DFT results

Compound & Space group & Case & measured & Functional & Remark & Result \\
\hline
K$_{4}$Na$_{3}$LiSi$_{8}$ & P2$_{1}$/c & temperature: 300 & - & Boltzmann equation in PET-MAD, on a structure that the potential relaxed and DFT didn't & - & mean lattice thermal conductivity at 300 K by the Boltzmann equation in a learned potential 0.49 W/(m K); lattice thermal conductivity in its best direction at 300 K by the Boltzmann equation in a learned potential 0.53 W/(m K); lattice thermal conductivity in its worst direction at 300 K by the Boltzmann equation in a learned potential 0.46 W/(m K); ratio of the best direction's lattice thermal conductivity to the worst's at 300 K by the Boltzmann equation in a learned potential 1.17; mean lattice thermal conductivity with one isotope of each element at 300 K by the Boltzmann equation in a learned potential 0.49 W/(m K); mean width of the phonons, as a share of their frequency, at 300 K by the Boltzmann equation in a learned potential 5.60 % \\
NiPtO$_{3}$ & R$\bar{3}$ & temperature: 300 & - & Boltzmann equation in PET-OMat, on a structure that the potential relaxed and DFT didn't & without scattering by spins & mean lattice thermal conductivity at 300 K by the Boltzmann equation in a learned potential 20.54 W/(m K); lattice thermal conductivity in its best direction at 300 K by the Boltzmann equation in a learned potential 23.74 W/(m K); lattice thermal conductivity in its worst direction at 300 K by the Boltzmann equation in a learned potential 14.16 W/(m K); ratio of the best direction's lattice thermal conductivity to the worst's at 300 K by the Boltzmann equation in a learned potential 1.68; mean lattice thermal conductivity with one isotope of each element at 300 K by the Boltzmann equation in a learned potential 20.79 W/(m K); lattice thermal conductivity along a at 300 K by the Boltzmann equation in a learned potential 23.74 W/(m K) \\
BaPbIn$_{12}$Te$_{20}$ & C2 & temperature: 300 & - & Boltzmann equation in PET-MAD, on a structure that the potential relaxed and DFT didn't & - & mean lattice thermal conductivity at 300 K by the Boltzmann equation in a learned potential 0.63 W/(m K); lattice thermal conductivity in its best direction at 300 K by the Boltzmann equation in a learned potential 0.84 W/(m K); lattice thermal conductivity in its worst direction at 300 K by the Boltzmann equation in a learned potential 0.44 W/(m K); ratio of the best direction's lattice thermal conductivity to the worst's at 300 K by the Boltzmann equation in a learned potential 1.88; mean lattice thermal conductivity with one isotope of each element at 300 K by the Boltzmann equation in a learned potential 0.63 W/(m K); mean width of the phonons, as a share of their frequency, at 300 K by the Boltzmann equation in a learned potential 1.89 % \\
Y3Sc2Al3O12 & Ia-3d & temperature: 300 & thermal conductivity 8.5 W/(m K) (garnet, 298 K, undoped) & Boltzmann equation in PET-MAD, on a structure that the potential relaxed and DFT didn't & - & mean lattice thermal conductivity at 300 K by the Boltzmann equation in a learned potential 6.84 W/(m K); lattice thermal conductivity in its best direction at 300 K by the Boltzmann equation in a learned potential 6.84 W/(m K); lattice thermal conductivity in its worst direction at 300 K by the Boltzmann equation in a learned potential 6.84 W/(m K); ratio of the best direction's lattice thermal conductivity to the worst's at 300 K by the Boltzmann equation in a learned potential 1.00; mean lattice thermal conductivity with one isotope of each element at 300 K by the Boltzmann equation in a learned potential 6.84 W/(m K); mean width of the phonons, as a share of their frequency, at 300 K by the Boltzmann equation in a learned potential 1.42 % \\
Sr$_{3}$C$_{4}$N$_{2}$ & P2$_{1}$/c & temperature: 300 & - & Boltzmann equation in PET-MAD, on a structure that the potential relaxed and DFT didn't & - & mean lattice thermal conductivity at 300 K by the Boltzmann equation in a learned potential 1.70 W/(m K); lattice thermal conductivity in its best direction at 300 K by the Boltzmann equation in a learned potential 2.05 W/(m K); lattice thermal conductivity in its worst direction at 300 K by the Boltzmann equation in a learned potential 1.46 W/(m K); ratio of the best direction's lattice thermal conductivity to the worst's at 300 K by the Boltzmann equation in a learned potential 1.41; mean lattice thermal conductivity with one isotope of each element at 300 K by the Boltzmann equation in a learned potential 1.70 W/(m K); mean width of the phonons, as a share of their frequency, at 300 K by the Boltzmann equation in a learned potential 4.66 % \\
CsSr$_{10}$SnSb$_{9}$ & Iba2 & temperature: 300 & - & Boltzmann equation in PET-MAD, on a structure that the potential relaxed and DFT didn't & - & mean lattice thermal conductivity at 300 K by the Boltzmann equation in a learned potential 0.32 W/(m K); lattice thermal conductivity in its best direction at 300 K by the Boltzmann equation in a learned potential 0.34 W/(m K); lattice thermal conductivity in its worst direction at 300 K by the Boltzmann equation in a learned potential 0.28 W/(m K); ratio of the best direction's lattice thermal conductivity to the worst's at 300 K by the Boltzmann equation in a learned potential 1.21; mean lattice thermal conductivity with one isotope of each element at 300 K by the Boltzmann equation in a learned potential 0.32 W/(m K); mean width of the phonons, as a share of their frequency, at 300 K by the Boltzmann equation in a learned potential 5.67 % \\
magnesium telluride & P6$_{3}$/mmc & temperature: 300 & - & Boltzmann equation in PET-MAD, on a structure that the potential relaxed and DFT didn't & - & mean lattice thermal conductivity at 300 K by the Boltzmann equation in a learned potential 3.46 W/(m K); lattice thermal conductivity in its best direction at 300 K by the Boltzmann equation in a learned potential 4.24 W/(m K); lattice thermal conductivity in its worst direction at 300 K by the Boltzmann equation in a learned potential 3.07 W/(m K); ratio of the best direction's lattice thermal conductivity to the worst's at 300 K by the Boltzmann equation in a learned potential 1.38; mean lattice thermal conductivity with one isotope of each element at 300 K by the Boltzmann equation in a learned potential 3.52 W/(m K); mean width of the phonons, as a share of their frequency, at 300 K by the Boltzmann equation in a learned potential 4.10 % \\
YScNi$_{2}$SnTe & P$\bar{4}$m2 & temperature: 300 & - & Boltzmann equation in PET-MAD, on a structure that the potential relaxed and DFT didn't & - & mean lattice thermal conductivity at 300 K by the Boltzmann equation in a learned potential 2.45 W/(m K); lattice thermal conductivity in its best direction at 300 K by the Boltzmann equation in a learned potential 2.63 W/(m K); lattice thermal conductivity in its worst direction at 300 K by the Boltzmann equation in a learned potential 2.09 W/(m K); ratio of the best direction's lattice thermal conductivity to the worst's at 300 K by the Boltzmann equation in a learned potential 1.26; mean lattice thermal conductivity with one isotope of each element at 300 K by the Boltzmann equation in a learned potential 2.48 W/(m K); mean width of the phonons, as a share of their frequency, at 300 K by the Boltzmann equation in a learned potential 2.25 % \\
LaSbSiO$_{6}$ & P$\bar{6}$c2 & temperature: 300 & - & Boltzmann equation in PET-MAD, on a structure that the potential relaxed and DFT didn't & - & mean lattice thermal conductivity at 300 K by the Boltzmann equation in a learned potential 11.26 W/(m K); lattice thermal conductivity in its best direction at 300 K by the Boltzmann equation in a learned potential 11.45 W/(m K); lattice thermal conductivity in its worst direction at 300 K by the Boltzmann equation in a learned potential 10.87 W/(m K); ratio of the best direction's lattice thermal conductivity to the worst's at 300 K by the Boltzmann equation in a learned potential 1.05; mean lattice thermal conductivity with one isotope of each element at 300 K by the Boltzmann equation in a learned potential 11.29 W/(m K); mean width of the phonons, as a share of their frequency, at 300 K by the Boltzmann equation in a learned potential 0.95 % \\
Mg$_{2}$Pt$_{3}$O$_{8}$ & C2/m & temperature: 300 & - & Boltzmann equation in PET-MAD, on a structure that the potential relaxed and DFT didn't & - & mean lattice thermal conductivity at 300 K by the Boltzmann equation in a learned potential 25.76 W/(m K); lattice thermal conductivity in its best direction at 300 K by the Boltzmann equation in a learned potential 37.50 W/(m K); lattice thermal conductivity in its worst direction at 300 K by the Boltzmann equation in a learned potential 9.66 W/(m K); ratio of the best direction's lattice thermal conductivity to the worst's at 300 K by the Boltzmann equation in a learned potential 3.88; mean lattice thermal conductivity with one isotope of each element at 300 K by the Boltzmann equation in a learned potential 26.00 W/(m K); mean width of the phonons, as a share of their frequency, at 300 K by the Boltzmann equation in a learned potential 1.14 % \\
GaN & P63mc & temperature: 300, grain: 20 & GaN (wurtzite, P63mc): thermal conductivity 2.2 W/(cm K) (300 K) & Boltzmann equation in PET-MAD, on a structure that the potential relaxed and DFT didn't & - & mean lattice thermal conductivity at 300 K by the Boltzmann equation in a learned potential 213.70 W/(m K); lattice thermal conductivity in its best direction at 300 K by the Boltzmann equation in a learned potential 213.88 W/(m K); lattice thermal conductivity in its worst direction at 300 K by the Boltzmann equation in a learned potential 213.34 W/(m K); ratio of the best direction's lattice thermal conductivity to the worst's at 300 K by the Boltzmann equation in a learned potential 1.00; mean lattice thermal conductivity with one isotope of each element at 300 K by the Boltzmann equation in a learned potential 289.92 W/(m K); mean width of the phonons, as a share of their frequency, at 300 K by the Boltzmann equation in a learned potential 0.17 % \\
CaCo$_{2}$GeO$_{6}$ & C2/m & temperature: 300 & - & Boltzmann equation in PET-MAD, on a structure that the potential relaxed and DFT didn't & - & mean lattice thermal conductivity at 300 K by the Boltzmann equation in a learned potential 15.93 W/(m K); lattice thermal conductivity in its best direction at 300 K by the Boltzmann equation in a learned potential 21.32 W/(m K); lattice thermal conductivity in its worst direction at 300 K by the Boltzmann equation in a learned potential 6.56 W/(m K); ratio of the best direction's lattice thermal conductivity to the worst's at 300 K by the Boltzmann equation in a learned potential 3.25; mean lattice thermal conductivity with one isotope of each element at 300 K by the Boltzmann equation in a learned potential 16.33 W/(m K); mean width of the phonons, as a share of their frequency, at 300 K by the Boltzmann equation in a learned potential 0.89 % \\
AlMoO$_{3}$ & R3m & temperature: 300, grain: 20 & - & Boltzmann equation in PET-OMat, on a structure that the potential relaxed and DFT didn't & - & mean lattice thermal conductivity at 300 K by the Boltzmann equation in a learned potential 53.36 W/(m K); lattice thermal conductivity in its best direction at 300 K by the Boltzmann equation in a learned potential 61.36 W/(m K); lattice thermal conductivity in its worst direction at 300 K by the Boltzmann equation in a learned potential 37.36 W/(m K); ratio of the best direction's lattice thermal conductivity to the worst's at 300 K by the Boltzmann equation in a learned potential 1.64; mean lattice thermal conductivity with one isotope of each element at 300 K by the Boltzmann equation in a learned potential 57.03 W/(m K); mean width of the phonons, as a share of their frequency, at 300 K by the Boltzmann equation in a learned potential 0.51 % \\
CoMn$_{2}$O$_{3}$ & P4$_{1}$ & temperature: 300 & - & Boltzmann equation in PET-OMat, on a structure that the potential relaxed and DFT didn't & - & mean lattice thermal conductivity at 300 K by the Boltzmann equation in a learned potential 6.00 W/(m K); mean lattice thermal conductivity with one isotope of each element at 300 K by the Boltzmann equation in a learned potential 6.00 W/(m K); mean width of the phonons, as a share of their frequency, at 300 K by the Boltzmann equation in a learned potential 1.67 %; share of the lattice thermal conductivity that is tunnelling between modes at 300 K by the Boltzmann equation in a learned potential 9.46 %; share of the heat-carrying phonons' scattering that is by four-phonon collisions at 300 K by the Boltzmann equation in a learned potential 8.0 %; free path beyond which half of the heat is carried at 300 K by the Boltzmann equation in a learned potential 62.0 nm \\
barium zinc tungstate & Fm$\bar{3}$m & temperature: 300 & - & Boltzmann equation in PET-MAD, on a structure that the potential relaxed and DFT didn't & - & mean lattice thermal conductivity at 300 K by the Boltzmann equation in a learned potential 4.66 W/(m K); lattice thermal conductivity in its best direction at 300 K by the Boltzmann equation in a learned potential 4.66 W/(m K); lattice thermal conductivity in its worst direction at 300 K by the Boltzmann equation in a learned potential 4.66 W/(m K); ratio of the best direction's lattice thermal conductivity to the worst's at 300 K by the Boltzmann equation in a learned potential 1.00; mean lattice thermal conductivity with one isotope of each element at 300 K by the Boltzmann equation in a learned potential 4.70 W/(m K); mean width of the phonons, as a share of their frequency, at 300 K by the Boltzmann equation in a learned potential 2.28 % \\
CuBe$_{2}$BS$_{4}$ & I$\bar{4}$2m & temperature: 300 & - & Boltzmann equation in PET-MAD, on a structure that the potential relaxed and DFT didn't & - & mean lattice thermal conductivity at 300 K by the Boltzmann equation in a learned potential 18.83 W/(m K); lattice thermal conductivity in its best direction at 300 K by the Boltzmann equation in a learned potential 18.85 W/(m K); lattice thermal conductivity in its worst direction at 300 K by the Boltzmann equation in a learned potential 18.80 W/(m K); ratio of the best direction's lattice thermal conductivity to the worst's at 300 K by the Boltzmann equation in a learned potential 1.00; mean lattice thermal conductivity with one isotope of each element at 300 K by the Boltzmann equation in a learned potential 19.23 W/(m K); mean width of the phonons, as a share of their frequency, at 300 K by the Boltzmann equation in a learned potential 0.88 % \\
LaScSi$_{2}$O$_{4}$N$_{2}$ & C2/c & temperature: 300 & - & Boltzmann equation in PET-MAD, on a structure that the potential relaxed and DFT didn't & - & mean lattice thermal conductivity at 300 K by the Boltzmann equation in a learned potential 7.04 W/(m K); lattice thermal conductivity in its best direction at 300 K by the Boltzmann equation in a learned potential 8.74 W/(m K); lattice thermal conductivity in its worst direction at 300 K by the Boltzmann equation in a learned potential 6.08 W/(m K); ratio of the best direction's lattice thermal conductivity to the worst's at 300 K by the Boltzmann equation in a learned potential 1.44; mean lattice thermal conductivity with one isotope of each element at 300 K by the Boltzmann equation in a learned potential 7.05 W/(m K); mean width of the phonons, as a share of their frequency, at 300 K by the Boltzmann equation in a learned potential 1.35 % \\
NaAgIn$_{2}$Se$_{4}$ & R$\bar{3}$m & temperature: 300 & - & Boltzmann equation in PET-MAD, on a structure that the potential relaxed and DFT didn't & - & mean lattice thermal conductivity at 300 K by the Boltzmann equation in a learned potential 0.91 W/(m K); lattice thermal conductivity in its best direction at 300 K by the Boltzmann equation in a learned potential 1.10 W/(m K); lattice thermal conductivity in its worst direction at 300 K by the Boltzmann equation in a learned potential 0.52 W/(m K); ratio of the best direction's lattice thermal conductivity to the worst's at 300 K by the Boltzmann equation in a learned potential 2.12; mean lattice thermal conductivity with one isotope of each element at 300 K by the Boltzmann equation in a learned potential 0.91 W/(m K); mean width of the phonons, as a share of their frequency, at 300 K by the Boltzmann equation in a learned potential 6.77 % \\
MgHfSb$_{2}$O$_{8}$ & Immm & temperature: 300, grain: 20 & - & Boltzmann equation in PET-MAD, on a structure that the potential relaxed and DFT didn't & - & mean lattice thermal conductivity at 300 K by the Boltzmann equation in a learned potential 21.42 W/(m K); lattice thermal conductivity in its best direction at 300 K by the Boltzmann equation in a learned potential 26.81 W/(m K); lattice thermal conductivity in its worst direction at 300 K by the Boltzmann equation in a learned potential 14.34 W/(m K); ratio of the best direction's lattice thermal conductivity to the worst's at 300 K by the Boltzmann equation in a learned potential 1.87; mean lattice thermal conductivity with one isotope of each element at 300 K by the Boltzmann equation in a learned potential 21.67 W/(m K); mean width of the phonons, as a share of their frequency, at 300 K by the Boltzmann equation in a learned potential 1.01 % \\
Pt$_{2}$TiO$_{6}$ & Pbcn & temperature: 300, grain: 50 & - & Boltzmann equation in PET-MAD, on a structure that the potential relaxed and DFT didn't & - & mean lattice thermal conductivity at 300 K by the Boltzmann equation in a learned potential 27.40 W/(m K); lattice thermal conductivity in its best direction at 300 K by the Boltzmann equation in a learned potential 31.86 W/(m K); lattice thermal conductivity in its worst direction at 300 K by the Boltzmann equation in a learned potential 22.31 W/(m K); ratio of the best direction's lattice thermal conductivity to the worst's at 300 K by the Boltzmann equation in a learned potential 1.43; mean lattice thermal conductivity with one isotope of each element at 300 K by the Boltzmann equation in a learned potential 27.63 W/(m K); mean width of the phonons, as a share of their frequency, at 300 K by the Boltzmann equation in a learned potential 0.70 % \\
Al$_{2}$SiO$_{5}$ & P$\bar{1}$ & temperature: 300 & Al2SiO5 (sillimanite, Pnma): thermal conductivity 9.09 W/(m K) (polycrystal, 298 K) & Boltzmann equation in PET-MAD, on a structure that the potential relaxed and DFT didn't & - & mean lattice thermal conductivity at 300 K by the Boltzmann equation in a learned potential 21.22 W/(m K); lattice thermal conductivity in its best direction at 300 K by the Boltzmann equation in a learned potential 23.73 W/(m K); lattice thermal conductivity in its worst direction at 300 K by the Boltzmann equation in a learned potential 19.45 W/(m K); ratio of the best direction's lattice thermal conductivity to the worst's at 300 K by the Boltzmann equation in a learned potential 1.22; mean lattice thermal conductivity with one isotope of each element at 300 K by the Boltzmann equation in a learned potential 21.26 W/(m K); mean width of the phonons, as a share of their frequency, at 300 K by the Boltzmann equation in a learned potential 0.81 % \\
AgTaS$_{3}$ & Cmcm & temperature: 300 & - & Boltzmann equation in PET-MAD, on a structure that the potential relaxed and DFT didn't & - & mean lattice thermal conductivity at 300 K by the Boltzmann equation in a learned potential 5.68 W/(m K); lattice thermal conductivity in its best direction at 300 K by the Boltzmann equation in a learned potential 7.94 W/(m K); lattice thermal conductivity in its worst direction at 300 K by the Boltzmann equation in a learned potential 1.72 W/(m K); ratio of the best direction's lattice thermal conductivity to the worst's at 300 K by the Boltzmann equation in a learned potential 4.61; mean lattice thermal conductivity with one isotope of each element at 300 K by the Boltzmann equation in a learned potential 5.74 W/(m K); mean width of the phonons, as a share of their frequency, at 300 K by the Boltzmann equation in a learned potential 2.27 % \\
YNb$_{3}$O$_{6}$ & R32 & temperature: 300 & - & Boltzmann equation in PET-MAD, on a structure that the potential relaxed and DFT didn't & - & mean lattice thermal conductivity at 300 K by the Boltzmann equation in a learned potential 28.52 W/(m K); lattice thermal conductivity in its best direction at 300 K by the Boltzmann equation in a learned potential 33.58 W/(m K); lattice thermal conductivity in its worst direction at 300 K by the Boltzmann equation in a learned potential 18.40 W/(m K); ratio of the best direction's lattice thermal conductivity to the worst's at 300 K by the Boltzmann equation in a learned potential 1.82; mean lattice thermal conductivity with one isotope of each element at 300 K by the Boltzmann equation in a learned potential 28.55 W/(m K); mean width of the phonons, as a share of their frequency, at 300 K by the Boltzmann equation in a learned potential 0.45 % \\
Ag$_{2}$GaAlTe$_{4}$ & I$\bar{4}$2m & temperature: 300 & - & Boltzmann equation in PET-MAD, on a structure that the potential relaxed and DFT didn't & - & mean lattice thermal conductivity at 300 K by the Boltzmann equation in a learned potential 2.93 W/(m K); lattice thermal conductivity in its best direction at 300 K by the Boltzmann equation in a learned potential 3.18 W/(m K); lattice thermal conductivity in its worst direction at 300 K by the Boltzmann equation in a learned potential 2.42 W/(m K); ratio of the best direction's lattice thermal conductivity to the worst's at 300 K by the Boltzmann equation in a learned potential 1.31; mean lattice thermal conductivity with one isotope of each element at 300 K by the Boltzmann equation in a learned potential 2.95 W/(m K); mean width of the phonons, as a share of their frequency, at 300 K by the Boltzmann equation in a learned potential 2.13 % \\